Within r2SCAN meta-GGA, an O atom (bonded to 1 In, 2 Ga and 1 Zn; 2.59 Å from the defect) at interstitial H (charge -1; as H on metal; nearest metals Zn at 1.6 Å, Zn at 1.7 Å, In at 3.2 Å, In at 3.2 Å and Ga at 3.3 Å) in InGaZnO4 in the amorphous phase (remark: such values missed their lab check; a learned potential made the glass; usually not the lowest form at this charge) is found to have a ¹⁷O quadrupole coupling constant (C_Q) of -1.87 MHz and a η (EFG) of 0.81.
Within r²SCAN+rVV10, the reaction C2H3O2* + H2 → AcOH + H* at a full inhibitor layer of acetic acid (bound by AcOH → C2H3O2* + ½ H2; 6.7 per nm²) on clean Cu(111) surface (cell footprint 1.48 nm²) (remark: this method missed its lab check on layers' densities and losses) is found to have a ΔE_rxn (separated reactants → separated products, surface annealed) of 0.64 eV.